{"formula": "hydroxylated (0001) face of La2O3 in the hexagonal phase with an areal density of 10.0 OH per nm²", "case": "band of the O-H stretch of OH bonded to two La (one mode per cell) at the reacting site after the step O-H* + MoO2Cl2 → O-MoO2Cl* + HCl, cell area 1.2 nm²", "xc": "r2SCAN+rVV10", "remark": "one of several forms of this termination; the product may have lower forms", "mean bond length ⟨r⟩ of the stretching bonds [Å]": 0.961, "Cartesian force constant of the bonded pair projected onto the bond axis [eV/Å²]": 50.2}
{"formula": "diffusion of the pair of substitutional Cl and a vacancy on Al sites in bulk CsCl-type IrAl", "xc": "r2SCAN meta-GGA", "remark": "not checked against measurements", "barrier to migration [eV]": 2.47}